First-principles data

| formula | case | theory | remark | solvation contribution to the Gibbs free energy of activation (implicit solvent, 25 °C) [kJ/mol] | thermal enthalpy contribution to ΔG‡ at 25 °C [kJ/mol] | entropic component of the activation free energy (−TΔS, 25 °C) [kJ/mol] |
|---|---|---|---|---|---|---|
| Sn-N bond-breaking reaction in wet etching of an oxidized tin nitride surface (modeled as the cluster Sn(OH)₃-NHSn(OH)₃) by aqueous H₃PO₄ | 3 extra explicit H2O, [etchant] = 1 M, incoming ligand coordinates to the metal first | ωB97M-V/SMD//B3LYP-D4 | this method missed its lab check; rough, as its top isn't a saddle; the metal has fewer neighbors than in many solids, so may react far more easily than its film; the metal may hold too few waters; ωB97M-V's barriers on metals are below measured ones; forms with a further bridge, which can be much lower, were left out | 32.7 | -1.1 | 1.3 |